Calculated properties

We ran r²SCAN+rVV10 on wurtzite-structure GaN containing 2.08 at.% lithium and 4.17 at.% zirconium relative to total cations (fully relaxed, single Ga45Zr2LiN48 SQS) (remark: this method missed its lab check) and found that its optical permittivity perpendicular to c is 5.52 and its optical permittivity along c is 5.69.
We ran DFT (PBEsol) on interstitial carbon at the asymmetric 48.9° Σ51 boundary (1 -4 0)/(-10 -2 7) in body-centred cubic molybdenum (stability rank 90 (of 123 sites, from the most stable down) by ML interatomic potential, 0.81 solute atoms per nm² of area) (remark: not checked against measurements) and found that its segregation energy from its most stable site in bulk Mo (negative if bound) is -0.41 eV.
We ran r2SCAN meta-GGA on O vacancy in amorphous In–Zn–O with a cation ratio In:Zn of 1:3 (O-In1Zn4 sites, averaged) (remark: a learned potential made the glass; not checked against measurements) and found that its energy relative to the average O site (charge +2) is 0.03 eV.
When CH2OH* → HCHO* + H* on Co/Si-terminated CoSi(100) is calculated with RPBE//rev-vdW-DF2 (remark: not checked against measurements), the reaction energy (each species adsorbed separately) is -0.20 eV.
When an O atom (of a hydroxyl; neighbours Zn at 2.20 Å (which has 4 O), In at 2.21 Å (5 O), In at 2.26 Å (5 O); H at 0.975 Å; 0.97 Å from the defect) at interstitial H (charge +1; as a hydroxyl; nearest metals Zn at 2.6 Å, In at 2.6 Å, In at 2.7 Å, Zn at 2.9 Å and Zn at 3.1 Å) in low-density amorphous InGaZnO4 (5.24 g/cm³) (convolved with a 1 eV broadening function, energies calibrated on the observed peak of ZnO) is calculated with r²SCAN with a full core hole (remark: such values missed their lab check; a learned potential made the glass), the onset of the O K-edge absorption (where the cross-section reaches 0.25 Mb) is 533.56 eV, the centroid of the O K-edge absorption (over 528 to 548 eV) is 538.93 eV and the peak energy of the O K-edge absorption (the only peak) is 535.5 eV.
When an extra K atom in amorphous Y2O3 (Fermi level at mid-gap) is calculated with r²SCAN+rVV10 on r²SCAN geometries (remark: not checked against measurements; a learned potential made the glass), the most stable charge state is 1 e.
When a stepped Ru(10-15) slab with one Si-for-Ru substitution in its topmost atomic plane is calculated with r²SCAN+rVV10 on rescaled rev-vdW-DF2 geometries (remark: the same calculation in rev-vdW-DF2 missed its lab check on pure metals), the substitution energy (Si taken from solid Si, Ru returned to solid Ru) is -2.29 eV and the segregation energy (from the like site 3.9 Å deep, negative if this site is favored) is -1.81 eV.
We ran RPBE + transition-state theory with a kT/h prefactor on a threefold-coordinated Ge atom with one dangling bond and three Ge neighbours, near the interface between SiO2 and Ge(001) (0.7 Å into the Ge from interface 1, total charge 0, reaction: Ge• + HF → Ge-F + H) (remark: one path at one site in one model; the released atom ends up bonded, not free; an end point may not be fully relaxed; not checked against measurements) and found that its log10 of the zero-point-corrected forward rate per second (at 125 °C) is -6.7, its log10 of the zero-point-corrected forward rate per second (at 400 °C) is 1.5, its log10 of the zero-point-corrected reverse rate per second (at 125 °C) is 1.0 and its log10 of the zero-point-corrected reverse rate per second (at 400 °C) is 6.1.